{"compound": "cubic cesium germanium bromide", "method": "B3LYP", "highest zone-centre vibration of the computed cell [cm⁻¹]": 150.9}
{"compound": "Cu3AuN", "space_group": "Pm-3m", "method": "DFT-r2SCAN", "density of states within about 0.2 eV of the Fermi level [states/eV per atom]": 0.434, "Drude plasma energy (mean over directions) [eV]": 4.782, "resistivity times mean free path, ρλ (mean over directions) [10⁻¹⁶ Ω m²]": 12.12}
{"compound": "Mo2Cu3Ag3", "space_group": "Amm2, orthorhombic", "system": "on the lattice of Mo2Ru3Ag3", "method": "DFT-HSE06", "density of states within about 0.2 eV of the Fermi level [states/eV per atom]": 0.657}
{"compound": "Cs2TlInTe2", "space_group": "Pm", "system": "1 + 1 superlattice", "method": "MS2", "energy of formation [eV/atom]": -0.60}